Calculated properties

crystal & space group & system & functional & remark & formation enthalpy [eV atom⁻¹] \\
\hline
monoclinic Pb3Zn4Se7 & No. 8 & - & r2SCAN meta-GGA & - & -0.6 \\
monoclinic Rh3Pt2Ni & No. 12 & - & DFT (PBEsol) & - & 0.0 \\
orthorhombic W2CoAg & No. 25 & - & r2SCAN-L & doubtful: it includes the strain energy of another functional's geometry & 0.6 \\
monoclinic Cu2HgGeSe2Te2 & No. 5 & - & r2SCAN meta-GGA & - & -0.2 \\
tetragonal Si3GeO8 & No. 121 & - & HSE06+D3(BJ) & doubtful: it includes the strain energy of another functional's geometry & -2.5 \\
FePd2Ni5 & I4/mmm & - & PET-OMat-S (machine-learned potential) & - & 0.0 \\
tetragonal HfTiN2H2 & No. 99 & - & DFT (PBEsol) & - & -0.9 \\
GeTiO3 & I4/m & - & SevenNet-0 (machine-learned potential) & doubtful: it relaxed to a cell whose proportions differ from the given one's by over 8% & -2.3 \\
orthorhombic KTlInF7 & No. 71 & Imm2 atomic arrangement with 100% mixed pairs & r2SCAN meta-GGA & - & -2.6 \\
trigonal Sr3Sc2HfO9 & No. 164 & - & DFT (PBEsol) & - & -3.0 \\
cubic Y3ZrO & No. 221 & - & MS-PBEl & - & -1.0 \\
monoclinic KBiSSe & No. 8 & - & r2SCAN meta-GGA & - & -0.9 \\